## bare monoclinic HfO2(001), ordered monolayer of the thiol C4H10S (R-SH → RS* + H*, R = butyl, H* on a surface anion), 3.79 molecules per nm², 1 per cell
BEEF-vdW on rev-vdW-DF2 geometries results
remark: this kind of calculation missed its lab check; such changes were mostly too negative
Φ_coated − Φ_uncoated (step in E_vac at zero band bending): -1.18 eV

## In-substituted wurtzite Al0.75Sc0.25N (4.17% cation-site substitution), 0 GPa, Al34Sc12In2N48 quasirandom supercell, single configuration, one polar domain
r2SCAN+rVV10 results
remark: this method missed its lab check
piezoelectric strain constant d33: 13.5 pm/V
piezoelectric strain constant d31: -5.2 pm/V
piezoelectric strain constant d15: -2.8 pm/V
effective thin-film piezoelectric constant d33,f, clamped in plane, along c: 8.33 pm/V

## InGaZnO4 in the amorphous state, Zn atom (bonded to 4 O at 1.94 to 2.06 Å), pristine, quenched model 4
r²SCAN results
remark: such values missed their lab check; a learned potential made the glass
⁶⁷Zn quadrupolar coupling constant C_Q: 19.1 MHz
quadrupolar asymmetry parameter ηQ: 0.53

## [Ni(H2O)6]²⁺ + NH3 ⇌ [Ni(NH3)(H2O)5]²⁺ + H2O in water
LC-ωPBE-D3(BJ)/SMD//B3LYP-D4 with no outer waters results
remark: the same calculation in ωB97M-V/SMD missed its lab check; the method's mean absolute error on like measurements is 8.8 log units
log K for binding at 25 °C: 7.9

## Si–C bond oxidation by H2SO5 in aqueous solution for the Si(OSiH3)3-CH3 cluster model of low-k organosilicate glass, extra explicit H2O: 3, etchant: 1 M and preassociated, oxidation: multistep
r2SCAN-D4/SMD//B3LYP-D4 results
remark: this method missed its lab check; the change with temperature is unreliable
log10 of the Eyring rate constant per bond (s⁻¹) at 80 °C and 1 M preassociated etchant: -6.7
log10 of the Eyring rate constant per bond (s⁻¹) at 130 °C and 1 M preassociated etchant: -5.6

## the reaction HCOOH* → CHOH* + O* on Ru(0001) precovered with 1.3 (EtCp) per nm², 1.59 nm² cell
rev-vdW-DF2 results
remark: not checked against measurements; an adsorbed state may be short-lived
energy change of the surface reaction, each species adsorbed on its own: -0.62 eV

## gaseous TiCl3(NC4H8), name: trichloro(pyrrolidino)titanium
ωB97M-V//ωB97X-D3(BJ) results
remark: not checked against measurements; the ion is at best metastable
AIE: 8.45 eV

## a 3-atom Pt cluster on bare TaC(100), unreacted with the surface
RPBE results
remark: the same calculation in r2SCAN+rVV10 missed its lab check
energy of the heaped or upright form less the flat-lying form: 0.11 eV

## electron-induced breakup of a free C2H5I molecule into structurally rearranged CH2ICH2⁺, a neutral hydrogen atom and 2 outgoing electrons, parent molecule: iodoethane
ωB97M-V//ωB97X-D3(BJ) results
minimum energy thermochemically required for the reaction at 0 K: 11.39 eV

## amorphous Al2O3 with 7.2 OH/nm², reaction O-H* + MoO2Cl2 → O-MoO2Cl* + HCl at a full inhibitor layer of butylphosphonic acid (bound by BuPO3H2 + OH* → PC4H10O3* + H2O; 5.4 per nm²), lateral cell area: 1.11 nm²
rev-vdW-DF2//r2SCAN+rVV10 results
remark: not checked against measurements; from a constrained structure, not a true saddle; one patch of a glass that a learned potential made; the reference layer relaxed to a lower form; the slab has a lower form
apparent activation energy relative to the separated reactants: 5.51 eV
ΔE‡ (from the adsorbed state): 5.82 eV

## amorphous TiO2 with 4.1 OH/nm², reaction C4H9S* → C4H8 + S* + H* at a full inhibitor layer of butanethiol (bound by BuSH + OH* → C4H9S* + H2O; 2.7 per nm²), lateral cell area: 1.46 nm²
transition-state theory on HSE06-D3(BJ)//r2SCAN+rVV10 results
remark: r2SCAN+rVV10 missed its lab check on layers' densities and losses; one patch of a glass that a learned potential made; other bonds change too; the loss may only thin the layer; with estimated vibrations
base-10 logarithm of the per-site net rate in s⁻¹ at 150 °C, assuming no competing reactions: -14.3
base-10 logarithm of the per-site net rate in s⁻¹ at 250 °C, assuming no competing reactions: -9.2
base-10 logarithm of the per-site net rate in s⁻¹ at 350 °C, assuming no competing reactions: -5.7
base-10 logarithm of the per-site net rate in s⁻¹ at 450 °C, assuming no competing reactions: -3.1

## gas-phase reaction Hf(iBu)(OMe)3 → Hf(OMe)3 + iBu
PBE0-D3(BJ) results
remark: not checked against measurements
ΔH_diss(298 K) of the bond: 292.8 kJ/mol
ΔS(298 K, 1 bar) for the reaction: 226 J/(mol K)

## gas-phase reaction ZrCl3(O2CH) → ZrCl3 + O2CH
r2SCAN-D4//PBE0-D3(BJ) results
remark: not checked against measurements
ΔH_diss(298 K) of the bond: 473.4 kJ/mol

## bare W(110), reaction [C2H5O]* + HfCp(NMe2)3 → NMe2* + [C2H5O]Hf(C5H5)(NMe2)2 (HfCp(NMe2)3 = (cyclopentadienyl)tris(dimethylamido)hafnium) at a full inhibitor layer of ethanol (bound by EtOH → C2H5O* + ½ H2; 6.7 per nm²), 1.48 nm² cell, gas at 10 Pa
transition-state theory on optB88-vdW//r2SCAN+rVV10 results
remark: not checked against measurements; an inhibitor lifts off the surface, over an unknown barrier; from a constrained structure, not a true saddle; with estimated vibrations
decadic logarithm of the rate coefficient in s⁻¹ for reaction out of the adsorbed state at 250 °C: -37.1

## Ta2O5 in the amorphous state, reaction Ta-O + H2O → Ta-OH + H-O of one molecule with one Ta-O bond, single 1.85 Å bond picked for low TS energy, attacked Ta 5-fold coordinated by O, leaving O 2-fold coordinated by Ta, bond angle at that O 134°
r2SCAN on r2SCAN+rVV10 geometries results
remark: barely checked against measurements; a learned potential made the glass; other bonds change too; probably about 0.2 eV too low, to judge by coupled cluster on molecules; the search is unsure in glasses with a metal; the attacked bond doesn't fully break; a higher saddle may lie on the way
energy of the activated complex relative to the free gas and the bare glass: -0.09 eV
reaction barrier measured from the molecule's most stable state beside the bond: 0.70 eV

## O_i defect in amorphous In-Ga oxide, cation ratio In:Ga = 1:5, at a site where it relaxes in charge state 0 to a peroxide ion, with O–Ga bonds of 1.93 and 2.01 Å on one O and 1.94 and 2.18 Å on the other
HSE results
remark: a learned potential made the glass; not checked against measurements, and a related check on crystals missed; the RPA puts such levels lower in energy; one site in one model
trap depth Ec − Et (−2/0): 1.41 eV

## hydroxylated monoclinic ZrO2(-111), with 4.5 bridging OH per nm², inhibitor layer of acetic acid (bound by AcOH + OH* → C2H3O2* + H2O), 1.33 nm² cell
ωB97M-V//r2SCAN+rVV10 results
remark: r2SCAN+rVV10 missed its lab check on layers' densities and losses
reaction energy per molecule for raising the grafting density from 0 to 0.8 nm⁻²: -1.16 eV
reaction energy per molecule for raising the grafting density from 0.8 to 1.5 nm⁻²: -1.19 eV
reaction energy per molecule for raising the grafting density from 1.5 to 2.3 nm⁻²: -1.22 eV
reaction energy per molecule for raising the grafting density from 2.3 to 3 nm⁻²: -0.59 eV
reaction energy per molecule for raising the grafting density from 3 to 3.8 nm⁻²: -0.79 eV
reaction energy per molecule for raising the grafting density from 3.8 to 4.5 nm⁻²: -0.36 eV

## gas-phase reaction ZnCl(O2CH) → ZnCl + O2CH
ωB97M-V//PBE0-D3(BJ) results
remark: not checked against measurements
ΔH_diss(298 K) of the bond: 431.9 kJ/mol
ΔrG (298 K, 1 bar): 383 kJ/mol
ΔrG (500 K, 1 bar): 348 kJ/mol
ΔrG (700 K, 1 bar): 313 kJ/mol

## (001)-oriented monoclinic HfO2 on amorphous SiO2, Si atom (bonded to 3 O at 1.68 to 1.73 Å and 1 Hf at 3.00 Å; 1.4 Å from the defect's centre; 0.6 Å into the amorphous SiO2 from the interface) at an O vacancy (charge 0; 0.2 Å into the monoclinic HfO2 from the interface) in a stack
HSE06 ΔSCF results
remark: atoms' shifts narrowly missed their lab check; one small model of the interface; the frozen core made Si's shifts 12% too large in test molecules
silicon 2p binding energy minus its average over the interior of the amorphous SiO2 lacking the defect: -1.85 eV

## polar Pca2₁ orthorhombic Hf0.5Zr0.5O2, in-plane lattice fixed to the polar phase's (001) plane at +3% biaxial strain, most stable orientation of this phase, one Hf16Zr16O64 special quasirandom structure
GGA-PBEsol results
remark: not checked against measurements
energy above the polar Pca2_1 film: -19.4 meV per formula unit

## α-cristobalite SiO2(101) with 4.9 single silanols per nm², reaction O-Si(OEt)3* + H2O → O-Si(OH)(OEt)2* + EtOH (co-reactant's ligand exchange; following O-H* + Si(OEt)4 → O-Si(OEt)3* + EtOH; the grafted Si is bonded to one O of the surface), 1.63 nm² cell
ωB97M-V//r2SCAN+rVV10 results
remark: r2SCAN+rVV10 missed its lab check on barriers; a higher saddle may lie on the way; the saddle covers only part of the step
transition-state energy relative to the adsorbed state: 1.43 eV
TS energy vs. separated reactants: 0.76 eV
energy barrier of the reverse surface reaction, from adsorbed products: 0.83 eV

## TiN [Fm-3m], oxygen trapped by the nitrogen vacancy, O uptake from H2O with H2 evolution, at a site bordered by 6 Ti, counting the cost of creating the vacancy by moving one N to its elemental phase
PBEsol on rescaled r2SCAN geometries results
remark: not checked against measurements
E_sol (no ZPE): 1.11 eV
dissolution energy with r2SCAN zero-point correction: 0.88 eV

## non-crystalline SiOₓ of composition x = 1.5 (Si44O66 cell), reaction Si-O + HF → Si-F + H-O of one molecule with one Si-O bond, at one 1.65 Å bond picked for a low product, with the attacked Si bonded to 2 O and 2 Si, and the leaving O to 2 Si at an angle of 153° to the bond
PBE0-D3(BJ) on r2SCAN+rVV10 geometries results
remark: barely checked against measurements; the glass is a bond-switching model; probably about 0.2 eV too low, to judge by coupled cluster on molecules
energy of the activated complex relative to the free gas and the bare glass: 0.65 eV
reaction barrier measured from the molecule's most stable state beside the bond: 0.98 eV

## amorphous SiO2 between W(110) electrodes with 1.8 more O per nm², Si atom (bonded to 2 O at 1.68 to 1.70 Å, 1 Si at 2.39 Å and 2 W at 2.52 to 2.74 Å; 2.0 Å into the amorphous SiO2 from the electrode's outer plane) in a stack
LAK ΔSCF on r2SCAN geometries results
remark: atoms' shifts narrowly missed their lab check; one small model of the interface; the stack has a lower, rebuilt form; the shift's zero is unsure by a few tenths of an eV; the frozen core made Si's shifts 12% too large in test molecules
Si 2p peak shift toward higher binding energy from the average position in a-SiO2 at 3 to 5.5 Å from the metal surface: -2.32 eV

## exchange reaction ZnCl2(g) + Si2H6(g) → ZnHCl(g) + SiH3SiH2Cl(g)
r2SCAN-D4//ωB97X-D3(BJ) results
remark: not checked against measurements
heat of reaction ΔH at 298 K: 23.5 kJ/mol

## c-Si, H-Fe pair (H_i–Fe_i), charge +2, spin 3/2, about Cs symmetry, nucleus: Si with 4 Si at 2.34 to 2.36 Å, 4.54 Å from the atom with the most spin
PBEsol on HSE06 geometries results
remark: the isotropic part lacks core polarization
isotropic hyperfine interaction with the ²⁹Si nucleus: -3.70 MHz
A_dip(²⁹Si) (A∥ = A_iso + 2A_dip): -0.70 MHz

## atomic Si adsorbed on Si-terminated tetragonal MoSi2(112) precovered with 4.8 Si per nm², simulation cell of 1.24 nm² in the surface plane
rev-vdW-DF2 results
remark: an adsorbed state may be short-lived
q_Bader(ads): -0.01 e
work function shift upon adsorption: -0.02 eV
highest harmonic wavenumber of the adsorbate: 257 cm^-1

## Sc2Ni2Sn [P4/mbm], r2SCAN structure
LAK results
ballistic-limit conductance per cross-sectional area, current crossing the (001) plane: 0.811 ×10¹⁵ S/m²
ballistic-limit conductance per cross-sectional area, current crossing the (100) plane: 0.425 ×10¹⁵ S/m²
ballistic-limit conductance per cross-sectional area, current crossing the (110) plane: 0.397 ×10¹⁵ S/m²
ballistic-limit conductance per cross-sectional area, current crossing the (101) plane: 0.794 ×10¹⁵ S/m²
ballistic-limit conductance per cross-sectional area, current crossing the (111) plane: 0.763 ×10¹⁵ S/m²

## aqueous conversion of [VO2Cl(H2O)3] (distorted octahedral, singlet) to [VOCl(OH)2] (tetrahedral, singlet), H₂O(l) used to balance the equation
PBE0-D3(BJ)/SMD//B3LYP-D4 with no outer waters results
remark: not checked against measurements
ΔG° at 25 °C: -34.4 kJ/mol

## gas-phase dissociation ZnCl(OiPr) → Zn(OiPr) + Cl
B2GP-PLYP-D3(BJ)//ωB97X-D3(BJ) results
remark: not checked against measurements
BDE at 0 K: 4.41 eV

## gas-phase reaction BH2N(C(CH3)(NCH(CH3)2))(CH(CH3)2) → CH3CH(CH3)NC(CH3)NC(CH3)CH3 + BH3
r2SCAN+rVV10//PBE0-D3(BJ) results
remark: the same calculation in ωB97M-V missed its lab check on main-group barriers; the saddle lies below the separated products
activation enthalpy at 298 K (one step): 103.1 kJ/mol

## gaseous MoCl4(NMe2)⁻, anion of: tetrachloro(dimethylamido)molybdenum
ωB97M-V//ωB97X-D3(BJ) results
multiplicity of the electronic ground state: 3